When an O atom (bonded to 1 In and 2 Ga; 3.38 Å from the defect) at an O vacancy (charge +2; the missing O was bonded to 3 In and 1 Ga; nearest metals In at 2.2 Å, In at 2.3 Å, Ga at 2.3 Å, In at 2.7 Å and In at 3.4 Å) in amorphous InGaZnO4 (cooled at 270 K/ps) is calculated with HSE06 on r2SCAN geometries (remark: such values missed their lab check; a learned potential made the glass; the structure isn't a minimum in HSE06), the C_Q(¹⁷O) is 6.01 MHz.
We ran BEEF-vdW on rescaled rev-vdW-DF2 geometries on B in place of one Co atom 4.3 Å below the Co/Si-terminated CoSi(100) surface (B relaxes off the site) (remark: the same calculation in rev-vdW-DF2 missed its lab check on pure metals; the clean slab may be magnetic) and found that its energy to replace one cobalt atom with boron, referred to gaseous BH3 less 3/2 H2 and to ferromagnetic solid cobalt is 2.52 eV.
We ran transition-state theory on rev-vdW-DF2//r2SCAN+rVV10 on the reaction N-H* + hexyne → N-(hexyne·H)* (hexyne = 3-hexyne) on a-Si3N4 slab terminated by NH2 (4.3 nm⁻²) and NH (4.3 nm⁻²) (cell footprint 1.16 nm², gas pressure set to 10 Pa) (remark: this method missed its lab check on sticking probabilities; its edge-sharing tetrahedra may be unusually reactive; one patch of a glass that a learned potential made; the slab has a lower form) and found that its base-10 logarithm of the per-site net rate in s⁻¹ at 150 °C, assuming no competing reactions is -15.4, its base-10 logarithm of the per-site net rate in s⁻¹ at 250 °C, assuming no competing reactions is -12.8, its base-10 logarithm of the per-site net rate in s⁻¹ at 350 °C, assuming no competing reactions is -11.0 and its base-10 logarithm of the per-site net rate in s⁻¹ at 450 °C, assuming no competing reactions is -9.7.
We ran r2SCAN ΔSCF on r2SCAN+rVV10 geometries on a C atom (in a molecule with no bond to the surface; bonded to H, N and C; one of 2 alike) of intact adsorbed pyridine on α-cristobalite SiO2(101) with 4.9 Q³ silanols/nm² (surface coverage 0.61 nm⁻²) (remark: its lab check passed, but had no case like this) and found that its C 1s core-electron binding energy (CEBE) from the adsorbate-free substrate's vacuum level on a scale anchored to one measured line is 291.45 eV.
When ZrO2 in the polar orthorhombic Pca2_1 phase (no applied stress or strain) is calculated with hybrid DFT (HSE06) (remark: not checked against measurements), the mean electronic dielectric constant is 4.69.
When the gas-phase dissociative ionization e⁻ + Si(NH2)(NMe2) → Si(NH2) + NMe2⁺ + 2 e⁻ is calculated with PBE0-D3(BJ)//ωB97X-D3(BJ) (remark: not checked against measurements; a ground state's spin is unsure; the ion is taken intact, though it has a lower isomer), the minimum energy thermochemically required for the reaction at 0 K is 12.27 eV.
We ran PBEsol on r2SCAN+rVV10 geometries on perovskite SrHfO3 with 4 Sr replaced by Ba in a supercell of 8 formula units (stress-free Pmm2 phase, one quasi-random configuration, a ≤ b ≤ c in the pseudocubic frame) (remark: not checked against measurements) and found that its mean Born effective charge Z*_aa of Sr is 2.56 e, its avg. Sr Born effective charge (BEC, bb component) is 2.52 e, its mean cc component of the Born effective charge tensor of Sr is 2.69 e, its mean Born effective charge Z*_aa of Ba is 2.68 e, its avg. Ba Born effective charge (BEC, bb component) is 2.71 e and its mean cc component of the Born effective charge tensor of Ba is 2.74 e.
When the electron-induced dipolar dissociation of gaseous SnCl(NH2) into Cl⁻ and Sn(NH2)⁺ is calculated with B2GP-PLYP-D3(BJ)//ωB97X-D3(BJ) (remark: not checked against measurements), the minimum energy thermochemically required for the reaction at 0 K is 7.14 eV.
We ran transition-state theory on r2SCAN+rVV10 on the etch step (*Si)2(*SiH)Si(OCH3) + H2O(g) → (*Si)2Si(OCH3)(OH) + *SiH2 (H2O breaking the Si-Si dimer bond) on H/Si(100)-(2×1) with H-Si-Si-H dimers (simulation cell of 1.18 nm²) (remark: this method missed its lab check on barriers) and found that its log10 of the elementary-step rate per free surface site in s⁻¹ from the gas at p = 1 Torr and T = 25 °C is -15.0, its log10 of the elementary-step rate per free surface site in s⁻¹ from the gas at p = 1 Torr and T = 250 °C is -7.5, its log10 of the elementary-step rate per free surface site in s⁻¹ from the gas at p = 1 Torr and T = 600 °C is -3.4, its decadic logarithm of the barrier-crossing rate constant in s⁻¹ from the adsorbed state at 25 °C is -10.4, its decadic logarithm of the barrier-crossing rate constant in s⁻¹ from the adsorbed state at 250 °C is -0.8 and its decadic logarithm of the barrier-crossing rate constant in s⁻¹ from the adsorbed state at 600 °C is 4.3.
When wurtzite Ga0.75Sc0.25N with Al on 8.33% of the cation sites (stress-free, one quasi-random Ga32Sc12Al4N48 cell, uniform polarization reversal through the layered hexagonal structure) is calculated with DFT-PBEsol (remark: the same calculation in r2SCAN+rVV10 missed its lab check; real films switch at far lower fields), the forward intrinsic coercive field (maximum-slope estimate from the switching path) is 23.0 MV/cm and the intrinsic coercive field for backward switching, from the steepest slope of the energy path is 23.1 MV/cm.
We ran transition-state theory on r2SCAN+rVV10 on the reaction Hf(NEtMe)4 → C12H31HfN4* + H* (by C-H scission; Hf(NEtMe)4 = tetrakis(ethylmethylamido)hafnium) at a full inhibitor layer of butanal (bound by butanal → C4H7O* + ½ H2; 4.0 per nm²), less one molecule per cell, on bare W(110) slab (cell footprint 1.48 nm², gas pressure set to 10 Pa) (remark: not checked against measurements; a product has no bond to the surface, and might desorb; with estimated vibrations) and found that its log10(k_−1/s⁻¹) for the reverse step at 250 °C is 7.7.
When the NH2(a) + O(a) → NH(a) + OH(a) step at the silicon-terminated (011) plane of PtSi (indexed with b < a < c) is calculated with harmonic transition-state theory on optB88-vdW//rev-vdW-DF2 (remark: the same calculation in rev-vdW-DF2 missed its lab check on barriers; the surface itself rearranges), the lg(k_f/s⁻¹) at 200 °C, site-normalised, unit coverages is 8.2, the lg(k_f/s⁻¹) at 300 °C, site-normalised, unit coverages is 8.9, the lg(k_f/s⁻¹) at 400 °C, site-normalised, unit coverages is 9.5 and the log10 k_b (s⁻¹ per site, unit coverages) at 300 °C is 11.8.
We ran PBE0-D3(BJ) on r2SCAN+rVV10 geometries on the reaction Si-CH3 + H2O → Si-OH + CH4 of one molecule with one Si-CH3 bond in a-SiC:H with 42 at.% H (modeled as Si40C44H60) (one reaction site selected for a low transition state, bond length 1.85 Å, 4 C on the attacked Si, 3 H and 1 Si on the leaving C, angles to that bond at C of 105°, 111° and 116°) (remark: not checked against measurements; the glass is a bond-switching model) and found that its pre-reactive complex energy relative to the separated reactants (free molecule and empty glass) is -0.45 eV.
We ran rev-vdW-DF2 on the reaction Ru(cymene)(chd)* → Ru(cyclo[C(CH(CH3)2)CHCHC(CH2)CHCH])(chd)* + H* on Ru(0001) precovered with 5.0 H per nm² (1.59 nm² cell, chd: 1,3-cyclohexadiene, cymene: p-cymene) (remark: this method missed its lab check on clean surfaces' barriers; the search may have missed a lower arrangement of the layer) and found that its transition-state energy relative to the adsorbed reactant is 0.34 eV and its ΔE_a,app (covered − clean), with gas-phase reference states is 0.11 eV.
We ran DFT-PBEsol on Cl diffusing interstitially in alpha-gallium nitride (path: the lowest for long-range travel within one plane, charge -1) (remark: a rival form or path lies close; not checked against measurements) and found that its lowest eigenvalue of the saddle-point elastic dipole tensor relative to the orientation-averaged ground state (positive for lattice expansion) is 1.2 eV, its intermediate principal value of the saddle-point elastic dipole tensor relative to the orientation-averaged ground state (positive = expansive) is 6.5 eV and its maximum eigenvalue of the elastic dipole difference P_saddle − ⟨P_gs⟩, with ⟨ ⟩ the average over orientations (positive = expansive) is 9.6 eV.
We ran transition-state theory on optB88-vdW//r2SCAN+rVV10 on the reaction [C5H5N]* + MoO2Cl2 → [C5H5N]·MoO2Cl2 at a full inhibitor layer of pyridine (bound by pyridine → pyridine*; 0.9 per nm²) on a-Al2O3 with a surface OH coverage of 7.2 per nm² (cell footprint 1.11 nm², gas pressure set to 10 Pa) (remark: not checked against measurements; one patch of a glass that a learned potential made; the slab has a lower form; with estimated vibrations) and found that its log10 of the first-order rate constant for reaction of the adsorbed species, in s⁻¹, at 400 °C is 0.8.
When an In atom (bonded to 6 O at 2.14 to 2.24 Å) in a-In-Ga-O (cation ratio In:Ga = 3:1) (defect-free, melt-quenched sample 4) is calculated with LAK on r2SCAN geometries (remark: such values missed their lab check, which had only other elements; a learned potential made the glass), the ¹¹⁵In quadrupolar coupling constant C_Q is -100 MHz.
We ran hybrid DFT (HSE06) on In on Ge's site in α-quartz GeO2 [P3121] (with the pure elements as reservoirs) (remark: not checked against measurements) and found that its midgap formation energy is 2.86 eV, its stable charge state q at midgap E_F is -1 e and its E_f(q = -1, E_F = E_VBM) is 5.79 eV.
When the C_O–C_O complex in bixbyite indium(III) oxide (most stable geometry for each charge state) is calculated with DFT (r2SCAN) (remark: not checked against measurements), the relaxation volume in charge state +2 with the Fermi level at the valence band maximum is 10.4 Å^3, the relaxation volume in charge state +2 with the Fermi level at the conduction band minimum is 21.2 Å^3, the lowest (most negative or least positive) strain derivative of the formation energy among defect orientations, (001) biaxial tension, charge state +2, Fermi level at the valence band maximum is -193 meV/%, the largest (most positive) strain derivative of the formation energy among defect orientations, (001) biaxial tension, charge state +2, Fermi level at the valence band maximum is 1 meV/%, the strain derivative of the defect formation energy for uniaxial stress along [110] (tensile strain positive), charge state +2, E_F at the VBM, minimum over defect orientations is -66 meV/% and the maximum strain derivative of the defect formation energy over orientations, uniaxial tension along [110], charge state +2, Fermi level at the VBM is 31 meV/%.
When a surface Mo atom (bonded to O and 10 Mo, and to Cl of the adsorbate; 1.1 Å below the adsorbate-free surface's top heavy atom; one of 4 alike) beside reacted TiCl4 (split into Cl2Ti (on Mo and O) and 2 × Cl (on Mo)) on O-covered Mo(110) (0.50 ML, threefold sites, 2×1) (surface coverage 0.89 nm⁻²) is calculated with r2SCAN ΔSCF on r2SCAN+rVV10 geometries (remark: its lab check passed, but had no case like this; other products may be lower), the E_B(Mo 3d5/2) (E_F = 0, calibrated to one experimental line) is 228.15 eV, the XPS chemical shift of Mo 3d5/2 from the substrate component is 0.25 eV, the initial-state contribution to the Mo 3d5/2 core-level shift relative to the substrate peak is 0.32 eV and the core-hole screening contribution to the Mo 3d5/2 BE shift relative to the substrate signal is -0.07 eV.
When Si–N bond cleavage in Si(NHSiH3)2F-NHSiH3 (silicon nitride cluster model) via acid hydrolysis with aqueous H3O⁺ (3 extra explicit H2O, [etchant] = 1 M, associative pathway) is calculated with r2SCAN-D4/SMD//B3LYP-D4 (remark: this method missed its lab check; the change with temperature is unreliable; ωB97M-V's Si-N barriers are far below those from measured etch rates), the log10(k_Eyring/s⁻¹) per bond at 80 °C with 1 mol/L etchant is 4.2 and the log10(k_Eyring/s⁻¹) per bond at 160 °C with 1 mol/L etchant is 4.2.
We ran DFT (r2SCAN) on Al substituting for Co at the Σ3 (112)[1-10] symmetric tilt grain boundary in fluorite CoSi2 (2.89 solutes per nm² of boundary) (remark: the solute changed the boundary's structure) and found that its smallest distance between an aluminum atom and any cobalt atom is 2.32 Å, its smallest distance between an aluminum atom and any silicon atom is 2.48 Å, its aluminum solute charge by Bader partitioning is 1.98 e and its expansion normal to the boundary relative to the clean boundary is 0.18 Å.
When Zr on Y's site in cubic Y2O3 [Ia-3] (in its lowest form at each charge) is calculated with DD-r2SCAN (remark: the supercell may bias an open shell's anisotropy; not checked against measurements), the P_min (q = 0), lowest principal value of the elastic dipole tensor P_ij (P > 0 for expansion) is -7.0 eV, the intermediate eigenvalue of the elastic dipole tensor in charge state 0 (positive for lattice expansion) is -3.4 eV and the largest eigenvalue of the defect force-dipole tensor at charge 0 (positive when the defect expands the lattice) is -3.4 eV.
When one Ag atom on free-standing monolayer h-BN with a single B vacancy is calculated with HSE06+rVV10 on r2SCAN+rVV10 geometries (remark: not checked against measurements; assumes that the spin changes freely; leaving the opening costs more), the penetration barrier through the sheet from the landing site is 1.39 eV.